Calculated properties

At the HISS level, Br on O's site in bixbyite In2O3 in Ia-3 (net spin 0 μB at charge +3 and 1 μB at charge +2) (remark: a lower electronic state was found; from an extrapolated curve; such barriers missed their lab check, and real ones can be far lower) shows an E_b,n (classical, CC diagram, q = +3 before capture) of 0.05 eV. At the HSE06 level, the hafnium–silicon complex (Hf_Si–Si_N) in β-Si3N4 (lowest formation energy configuration for each q) (remark: the supercell may bias an open shell's anisotropy; not checked against measurements) shows a hydrostatic strain-induced shift in formation energy for charge state q = 0 at ΔV/V = -1.5% of 338 meV, a hydrostatic strain-induced shift in formation energy for charge state q = 0 at ΔV/V = +1.5% of -340 meV, a formation energy at -2% (001) biaxial strain relative to the unstrained crystal, q = 0 of 714 meV, a formation energy at +2% (001) biaxial strain relative to the unstrained crystal, q = 0 of -763 meV, an E_form(ε = -1%) − E_form(ε = 0), uniaxial σ ∥ [100], q = 0, lowest-energy orientation of -9 meV and an E_form(ε = +1%) − E_form(ε = 0), uniaxial σ ∥ [100], q = 0, lowest-energy orientation of -175 meV. According to binary-encounter-Bethe (BEB) theory on G0W0 levels//ωB97X-D3(BJ), gaseous Si(OH)(OMe)3 (name: hydroxytrimethoxysilane) (remark: not checked against measurements) has a total electron impact ionisation cross-section at 100 eV of 18.5 Å², a total electron impact ionisation cross-section at 200 eV of 15.3 Å², a total electron impact ionisation cross-section at 500 eV of 9.29 Å² and a total electron impact ionisation cross-section at 1000 eV of 5.70 Å². At the LDA level, NaTaO3 perovskite ((111) film, -2% epitaxial strain, P21/c structure) (remark: not checked against measurements) shows a ΔE_strain relative to the unstrained structure of 32.7 meV per formula unit and an avg. in-plane stress (tensile +, compressive −) of -5.0 GPa. At the rev-vdW-DF2//r2SCAN+rVV10 level, the removal of one surface atom as SiF4(g) on 4H-SiC(0001) slab whose top Si atoms each carry one H, after adsorbing 6.1 HF per nm² (0.98 nm^2 surface supercell) (remark: not checked against measurements; a rebuilt layer, which a real surface needn't reach; an upper bound; on the hexagonally stacked one of this polytype's two terraces) shows a removal energy at the easiest site found, with any ligands taken from the surface of 2.79 eV. At the LDA on r2SCAN+rVV10 geometries level, a freestanding Ga2O3 membrane with (100) faces and 6 cation layers, taken from the β polymorph (C2/m) (Sc-doped, 1 Sc for Ga per 35 Å² cell, dopants in the topmost cation plane, bare, 2 × 1 lateral supercell, indexing cell 12.2 × 3.0 × 5.8 Å) (remark: the same calculation in r2SCAN+rVV10 missed its lab check) shows an E_seg (vs. film center, < 0 favorable) of -0.207 eV per Sc. According to PBEsol, Ta self-diffusion along the Σ7 (321)[-111] symmetric tilt grain boundary in bcc Ta (remark: the same calculation in r2SCAN missed its lab check; metastable, as the host can rebuild around the defect) has a tantalum self-interstitial formation energy of 1.61 eV. At the HSE06 level, the lanthanum–zirconium complex (La_Hf–Zr_Hf) in monoclinic HfO2 (net magnetization 2 μB (q = +1), 1 μB (q = 0)) (remark: from an extrapolated curve; such values missed their lab check) shows a lattice relaxation energy in charge state +1, starting from the relaxed structure of charge state 0 of 1.13 eV and a Huang–Rhys factor in charge state +1, starting from the geometry of charge state 0 of 29. At the r2SCAN level, an O atom (bonded to 1 In and 3 Ga; to 1 In and 2 Ga without the defect; 3.80 Å from the defect) at an O vacancy (charge 0; the missing O was bonded to 4 Ga; nearest metals Ga at 1.5 Å, Ga at 2.0 Å, Ga at 2.3 Å, Ga at 2.4 Å and Ga at 3.3 Å) in amorphous In-Ga oxide (In:Ga = 1:5) (remark: not checked against measurements; a learned potential made the glass; with the core hole its sign may differ) shows an O 1s BE shift (initial state only) vs. mean O BE of the defect-free film of -0.25 eV and a defect-induced initial-state shift in the O 1s binding energy of the same atom of 0.21 eV. At the PBEsol on HSE06 geometries level, the magnesium–vacancy complex (Mg_Ti–V_O) in tetragonal SrTiO3 (charge +1, spin 1/2, on the O site with 4 Sr and 2 Ti at a mean 2.49 Å, about C1 symmetry, nucleus: O with 2 Ti at 1.95 to 2.23 Å and 3 Sr at 2.63 to 2.89 Å, with the most spin, mean of 2 alike) (remark: this charge is never the stable one; some of the distortion may be the host's own) shows an isotropic ¹⁷O HFCC of -24.4 MHz, a ¹⁷O anisotropic HFCC A_aniso (A∥ = A_iso + 2A_aniso) of -55.1 MHz, a ¹⁷O nuclear quadrupole coupling e²Qq/h of -4.75 MHz and an atomic spin population (Voronoi partitioning) of 0.364 electrons. At the PBEsol ΔSCF on r2SCAN+rVV10 geometries level, an O atom (in HO2; bonded to O, and to C of the surface) of reacted O2 (turned into HO2 (with H from the slab, on C)) on low-cristobalite SiO2(101) covered with OCH3 at an areal density of 4.9 nm⁻² (surface coverage 0.61 nm⁻²) (remark: its lab check passed, but had no case like this; other products may be lower; less sure, as electrons probably drifted into a level that the hole pulls down) shows an O 1s BE (vs. E_vac of the adsorbate-free surface, one-point calibration to experiment) of 538.82 eV and an O 1s CLS relative to the substrate component of 1.96 eV. At the dielectric-dependent r2SCAN hybrid on r2SCAN geometries level, sodium on the zinc sublattice at a threading mixed dislocation with b = 1/3⟨11-23⟩ in ZnO in P63mc (1/3⟨11-23⟩ dislocation on (1-100), line parallel to [0001], energetically preferred core among those found, defect–defect distance along the line 10.4 Å) (remark: the same calculation in r2SCAN missed its lab check in Si; may not be converged with the cell's size) shows a binding energy to the dislocation in charge state -1 (positive = attractive) of 0.79 eV. According to PBEsol on rescaled r2SCAN geometries, one additional N atom incorporated in an amorphous TiN matrix (single cell, highest saddle of the easiest percolating path, neighbours N 1.72, Ti 1.92, Ti 2.04, Ti 2.14 Å, no ZPE) (remark: not checked against measurements; a most stable site has a host atom moved to another place, and a lower one may have been missed; exchange with the host's own atoms wasn't searched, and may be easier; for H in metallic glasses such barriers are mostly above the measured ones; a learned potential made the glass) has an activation barrier for diffusion of 3.08 eV. At the ωB97M-V/C-PCM//B3LYP-D4 level, the aqueous cleavage of the Si-O bond of Si(OH)3-OC(O)CH3 (a cluster model of deposited SiO2) by H3PO4 (extra explicit waters: 3, etchant: 1 M, mechanism: associative) (remark: this method missed its lab check) shows a relative Gibbs energy of the pre-reactive complex (25 °C, separated reactants as zero) of 10.4 kJ/mol, an activation free energy from the separated reactants to the first transition state (Si–O bond formation) at 25 °C of 29.1 kJ/mol, a G(adduct intermediate) − G(separated reactants) at 25 °C of 22.9 kJ/mol and a Gibbs energy ΔG of the post-reactive complex relative to the reactants at infinite separation (25 °C) of -15.3 kJ/mol. At the r2SCAN level, F_O in amorphous In-Ga oxide (In:Ga = 3:1) (O site with Ga–O = 2.01 Å and In–O = 2.07, 2.08, 2.28 Å before defect formation) (remark: a learned potential made the glass; not checked against measurements; one site in one model) shows a Fermi level, counted upwards from the conduction band minimum, at which the ion takes two electrons and parts into a neutral O vacancy and a distant ion (charge +1) of 0.71 eV. According to ωB97M-V/C-PCM//B3LYP-D4, the etch reaction in which H3PO4 in water breaks the Zn-O bond of Zn(OH)(H2O)2-OZn(OH)(H2O)2 (a cluster mimicking IGZO, ITO or another oxide of In, Ga, Zn or Sn) (1 M etchant, 3 more waters treated explicitly, bond from the metal to the incoming group forms first) (remark: this method missed its lab check; the metal has fewer neighbors than in many solids, so may react far more easily than its film; the metal may hold too few waters; ωB97M-V's barriers on metals are below measured ones; forms with a further bridge, which can be much lower, were left out) has a maximum Gibbs energy rise from the reactants or any minimum to a later transition state at 25 °C of 30.1 kJ/mol and a log10 of the Eyring rate constant per bond (s⁻¹) at 25 °C and 1 M etchant of 7.5. According to r2SCAN, cleavage along a (100) plane doped with Sn at Mo sites in Mo in Im-3m (Sn coverage 2.52 atoms nm⁻² or 1 per 4 primitive 1×1 cells, no net cell charge, cleavage through a 1.58 Å interlayer gap, Sn on the relaxed free surface after separation) (remark: r2SCAN probably overstates the clean faces' magnetism) has a Bader charge on Sn of -0.27 e, a minimum Sn-Mo distance of 2.938 angstrom and a z(Sn) − z(topmost host atom) of 0.51 angstrom. According to ωB97M-V/C-PCM//B3LYP-D4, the aqueous oxidation of the Si-Si bond of Si(OH)2-Si on an edge of a ten-atom cage cut from silicon and capped with H, as on a (100) face (a cluster model of silicon) by H2O2 with F⁻ (3 further explicit waters, etchant at 1 mol/L, its parts already together, multistep oxidation) (remark: this method missed its lab check) has a Gibbs energy ΔG of the post-reactive complex relative to the reactants at infinite separation (25 °C) of -515.9 kJ/mol. At the PBEsol on HSE06 geometries level, Au on Al's site in wurtzite AlN in P63mc (charge +2, spin 1, about C3v symmetry, nucleus: Al with 4 N at 1.86 to 1.89 Å, 1.89 Å from the atom with the most spin, mean of 6 alike) (remark: the isotropic part lacks core polarization) shows a ²⁷Al Fermi contact coupling A_iso of -2.11 MHz and an axial part b of the aluminum-27 hyperfine interaction (A∥ = A_iso + 2b) of 0.98 MHz. According to rev-vdW-DF2//r2SCAN+rVV10, the etch step (*Si)SiCl3 + *Ge-Cl → *Si-*Ge + SiCl4(g), where the two that stay were already bonded before the step (SiCl4 leaving, with a neighbour's Cl; once the site has reacted with 2 HCl) on Si0.5Ge0.5(100)-2×1 with one Cl saturating the dangling bond of each dimer atom (1.22 nm² cell, at the silicon atom that initially has bonds of 2.04, 2.04 and 2.04 Å to chlorine and 2.38 Å to silicon and loses the 2.38 Å bond) (remark: r2SCAN+rVV10 missed its lab check on barriers; includes the strain of a crowded layer; one random arrangement of the alloy) has an activation energy E_a of 1.20 eV. According to PBEsol on r2SCAN geometries, a calcium-for-osmium substitution (Ca_Os) in OsAl in Pm-3m (remark: not checked against measurements) has a defect formation energy of dissolved Ca, chemical potentials fixed by bulk Ca and bulk Os of 2.16 eV. At the HSE06 level, an O atom (bonded to 1 C at 1.41 Å and 1 Si at 1.64 Å with an angle of 133°; bonded to the added C; 0.3 Å into the amorphous SiO2 from the interface) at C on Si's site (charge 0; 0.9 Å into the 4H-SiC from the interface) in a stack of nitrided SiO2 film on a 4H-SiC(11-20) substrate (remark: one small model of the interface) shows an IAO partial charge on O in the ground state of -0.66 e. At the r2SCAN level, an O atom (bonded to 1 In and 2 Ga; 3.00 Å from the defect) at an O vacancy (charge +2; the missing O was bonded to 2 Ga and 1 Zn; nearest metals Ga at 2.3 Å, Zn at 2.4 Å, Ga at 2.6 Å, Ga at 3.5 Å and Ga at 3.6 Å) in amorphous In-Ga-Zn oxide (In:Ga:Zn = 1:4:1) (remark: such values missed their lab check; a learned potential made the glass) shows a NQCC C_Q for ¹⁷O of 4.88 MHz and an EFG asymmetry parameter η of 0.23. According to harmonic transition-state theory on RPBE//rev-vdW-DF2, the splitting of surface-bound CHOH into surface-bound HCO and one hydrogen adatom on the molybdenum/silicon-terminated (110) face of tetragonal MoSi2 has a log10(k_f/s⁻¹) at 200 °C of 9.4, a log10(k_f/s⁻¹) at 300 °C of 10.0, a log10(k_f/s⁻¹) at 400 °C of 10.5 and a base-10 logarithm of the per-site reverse rate constant in s⁻¹ at 300 °C and unit coverages of 1.5.